DFT results

Crystal	Symmetry	Method	Result
hexagonal Th5Bi3	P63/mcm	r2SCAN+rVV10	zz component of the Bi electric-field-gradient tensor in its principal axis system 11.3 ×10²¹ V/m²; ηQ(Bi) 0.99; magnitude of the Bi quadrupole coupling constant 115 MHz; highest Bi NQR frequency 17.6 MHz
tetragonal Y2MgCu2	P4/mbm	r²SCAN	ωp 4.02 eV; root mean square (RMS) electron velocity on the Fermi surface 3.52 ×10⁵ m/s; ρ0 × λ 11.9 ×10⁻¹⁶ Ω m²; ωp,min 4.00 eV; plasma frequency along the direction where it is highest 4.06 eV; resistivity–mean free path product along the best axis 11.1 ×10⁻¹⁶ Ω m²